Formula  Symmetry  Case  Functional  Result
CNbTa  P3m1  -  MACE-MPA-0 (machine-learned potential)  Hill shear modulus 105.0 GPa; modulus of elasticity (Hill average) 277.4 GPa; elastic stiffness c11 438.6 GPa; elastic stiffness c12 166.0 GPa; elastic stiffness c13 166.8 GPa; elastic stiffness c33 458.4 GPa
Ga2Al2SbAs3  R3m  (11-20) surface, 8.3 Å film  PBE  ionization potential (IP) 4.99 eV